{"compound": "CrMnNi2", "space_group": "I4/mmm", "method": "r²SCAN", "G [GPa]": 102, "elastic modulus (E) [GPa]": 251, "lateral contraction ratio ν": 0.24, "mass per unit volume [g cm⁻³]": 7.94, "incompressibility K [GPa]": 158, "AU": 0.87}
{"compound": "C24H22Na2O12P4", "space_group": "P-1", "method": "r2SCAN+rVV10", "G [GPa]": 10.4, "elastic modulus (E) [GPa]": 27.8, "lateral contraction ratio ν": 0.34, "mass per unit volume [g cm⁻³]": 1.81, "incompressibility K [GPa]": 23.3, "AU": 4.9}
{"compound": "Hf5Fe4In", "space_group": "P4/mmm", "method": "r²SCAN", "G [GPa]": 60.1, "elastic modulus (E) [GPa]": 156, "lateral contraction ratio ν": 0.30, "mass per unit volume [g cm⁻³]": 12.2, "incompressibility K [GPa]": 132, "AU": 0.31}
{"compound": "Ba3Bi2O", "space_group": "Pbam", "method": "r2SCAN+rVV10", "G [GPa]": 19.4, "elastic modulus (E) [GPa]": 48.4, "lateral contraction ratio ν": 0.25, "mass per unit volume [g cm⁻³]": 6.69, "incompressibility K [GPa]": 32.2, "AU": 0.15}
{"compound": "La2CrIr3P4", "space_group": "P-4m2", "method": "r²SCAN", "G [GPa]": 80.9, "elastic modulus (E) [GPa]": 207, "lateral contraction ratio ν": 0.28, "mass per unit volume [g cm⁻³]": 9.92, "incompressibility K [GPa]": 156, "AU": 0.05}
{"compound": "CaSO4", "space_group": "I4_1/amd", "method": "r²SCAN", "G [GPa]": 34.8, "elastic modulus (E) [GPa]": 91.3, "lateral contraction ratio ν": 0.31, "mass per unit volume [g cm⁻³]": 3.05, "incompressibility K [GPa]": 77.7, "AU": 5.4, "expt.": "CaSO4 (anhydrite, Cmcm): shear modulus = 29.1 GPa, Young's modulus = 79 GPa, Poisson's ratio = 0.28 (isotropic polycrystalline average), density = 2.9 g/cm³, bulk modulus = 54 GPa"}
{"compound": "C10H16Cl4Se", "space_group": "C2/c", "method": "r2SCAN+rVV10", "G [GPa]": 7.3, "elastic modulus (E) [GPa]": 18.4, "lateral contraction ratio ν": 0.26, "mass per unit volume [g cm⁻³]": 1.85, "incompressibility K [GPa]": 12.7, "AU": 0.42}
{"compound": "gamma-PbGe4O9", "method": "r²SCAN", "G [GPa]": 50.8, "elastic modulus (E) [GPa]": 133, "lateral contraction ratio ν": 0.31, "mass per unit volume [g cm⁻³]": 5.97, "incompressibility K [GPa]": 117, "AU": 0.73, "expt.": "PbGe4O9 (otjisumeite): density = 5.77 g/cm³ (single crystal, calculated from X-ray cell)"}